Task: estimate the PBEsol result for a sheet of ScSeCl.
Answer: ionization energy 6.00 eV

Task: estimate the optB88-vdW result for the Mn_Mo defect in RbMo3S3 (#176) (16.7% Mn-doped).
Answer: net spin moment of the cell 1 μB and largest spin moment on one atom 1.337 μB

Task: estimate the r²SCAN result for Zn2Si2PSb3 (C2) (remark: doubtful).
Answer: mean electron mass 0.19 m_e

Q: What does PBEsol+DMFT give for ZnPbTi$_{4}$N$_{2}$ (P$\bar{6}$m2)?
A: The largest lasting moment of a d shell in the paramagnet is 0.137 μB and the largest instantaneous moment of a d shell is 1.581 μB.

Q: What does SOGGA give for a Hg substitutional on Cd in Sr$_{2}$CdO$_{3}$ (Imm2) (1 in 5) (remark: doubtful: it includes the strain energy of another functional's geometry)?
A: The substitution energy is 1.08 eV.

Q: What does vdW-DF-C09 give for an Al substitutional on Hg (next to 4 Te) in Hg$_{2}$ZnSTe$_{2}$ (P3m1) (1 in 8)?
A: The calculated gap between filled and empty levels is 0.000 eV.

Task: estimate the PBEsol result for the (110) facet of Sc$_{4}$Ni$_{5}$Zn (P4/mmm) (8.8 Å film).
Answer: work function 3.73 eV

Q: What does r2SCAN+SOC give for the (11$\bar{2}$0) facet of La$_{3}$Bi$_{2}$S (P$\bar{3}$m1) (4.5 Å film)?
A: The work function is 2.89 eV.

Task: estimate the PBEsol result for W substituting for Bi in Y2BiO2 (I4/mmm) (1 in 5).
Answer: mean distance from the doped site to its 20 nearest neighbours 3.648 Å and change in volume per atom 2.130 %

Task: estimate the HSE06 result for a B substitutional on Ge in ZnAl$_{2}$GeN$_{4}$ (I$\bar{4}$2m) (1 in 5).
Answer: calculated widest gap near the Fermi level 3.717 eV, calculated gap between filled and empty levels 0.000 eV, net spin moment of the cell 1 μB and largest spin moment on one atom 0.135 μB

Task: estimate the BLYP result for Ba$_{2}$ZnCdO$_{2}$S$_{2}$ (Cm) (remark: doubtful: it includes the strain energy of another functional's geometry).
Answer: energy of mixing from BaCdOS and BaZnOS in the P63mc structure 0.616 meV/atom

Q: What does vdW-DF-cx give for a Cd substitutional on In in Sc$_{3}$Ru$_{2}$In$_{3}$ (P$\bar{6}$2m) (1 in 9) (remark: doubtful: it includes the strain energy of another functional's geometry)?
A: The substitution energy is 0.26 eV.

Q: What does r²SCAN give for SrAl (C2/m)?
A: The volume is 37.2 Å³/atom.

Q: What does HSE06 give for a neutral Pd monovacancy (10-fold site) in TiPd$_{5}$Sb (P4/mmm) (28-atom cell, from the pure elements) (remark: doubtful: it includes the strain energy of another functional's geometry)?
A: The defect formation energy is 1.79 eV.

Q: What does r²SCAN give for NbTi$_{2}$Si$_{3}$C$_{6}$ (P3m1)?
A: The density of states within about 0.4 eV of the Fermi level is 0.248 states/eV per atom.

Task: estimate the HISS result for a Ge substitutional on Sn in Cu$_{2}$Sn (P4/nmm) (1 in 8).
Answer: density of states within about 0.4 eV of the Fermi level 0.248 states/eV per atom

Q: What does vdW-DF3-opt2 give for the (100) facet of Ba$_{4}$Sr$_{3}$Ca$_{2}$ (C2/m) (9.0 Å film) (remark: doubtful: it includes the strain energy of another functional's geometry)?
A: The surface energy is 0.49 J/m2.

Q: What does PBEsol give for the (101) surface of VPt (P4/mmm) (6.6 Å film)?
A: The density of states within about 0.2 eV of the Fermi level is 1.062 states/eV per atom.

Task: estimate the optB88-vdW result for a Pb substitutional on Ir in IrCuAl$_{2}$ (Cmme) (25% Pb).
Answer: density of states within about 0.4 eV of the Fermi level 0.302 states/eV per atom

Q: What does PBEsol give for a Sn substitutional on Ga in Fe$_{5}$Ga$_{2}$Al (I4/mmm) (25% Sn)?
A: The density of states within about 0.4 eV of the Fermi level is 1.145 states/eV per atom, the spin polarisation near the Fermi level is -28.87 %, the net spin moment of the cell is 13.7 μB and the largest spin moment on one atom is 2.492 μB.

Task: estimate the TASK result for the (010) facet of Cs$_{2}$Al$_{2}$P$_{2}$S (C2/m) (5.9 Å film).
Answer: ionization energy 3.66 eV

Q: What does HSE06 give for Ba$_{2}$WO$_{3}$F$_{4}$ (Cc)?
A: The calculated widest gap near the Fermi level is 5.388 eV and the calculated gap between filled and empty levels is 5.388 eV.

Q: What does OFR2 give for the (101) surface of Ta5Nb4Pt (P4/mmm) (9.6 Å film)?
A: The density of states within about 0.2 eV of the Fermi level is 0.987 states/eV per atom.

Q: What does HSE06 give for the (100) surface of BaAl2Ge2 (I4/mmm) (6.4 Å film) (remark: doubtful)?
A: The work function is 3.88 eV.